DFT results

Formula & Symmetry & Functional & Formation energy [eV per atom] \\
\hline
LaRhB2O6 & R-3 & r2SCAN & -2.51 \\
PdCa4 & Ibam & r2SCAN & -0.29 \\
Mg2AgTl3F9 & C2/m & r2SCAN & -2.56 \\
Y3Ca5S8 & R-3m & r2SCAN & -2.37 \\
VP5O15 & Pc & r²SCAN+rVV10 & -2.15 \\
Al4Ga2Sr & Cmmm & r2SCAN & -0.24 \\
Nb6NiGa2 & P-62m & r2SCAN & -0.26 \\
MoCuF6 & P-1 & r²SCAN+U & -2.40 \\
Ba3PtS2 & Immm & r²SCAN+rVV10 & -1.85 \\
Mn4BaSe8 & R-3m & r²SCAN+rVV10 & -0.92 \\
PtAl8 & I4/mmm & r2SCAN & -0.23 \\
C22H28Br2N4O2PtS2 & P-1 & r²SCAN+rVV10 & -0.18 \\
PuTlO & P4/nmm & r2SCAN & -2.00 \\
Ir3Co3Nb2 & Amm2 & r2SCAN & -0.36 \\
Sn2AgMg2 & Cmmm & r2SCAN & -0.07 \\
NpOCl3 & P42/mnm & r²SCAN+rVV10 & -2.24 \\